Simulation summary

* LaPd2Ag3 [P6/mmm]: HSE03+SOC volume 20.1 Å³ per atom
* Bi2OSe2 [C2/m]: r2SCAN+D3(BJ) lowest optical phonon at the zone centre (negative if imaginary) 38.26 cm⁻¹